CH5NO2 (Pc), at 4 GPa; HSE06+D3(BJ); lowest zone-centre optic mode frequency (negative when imaginary) 55.88 cm⁻¹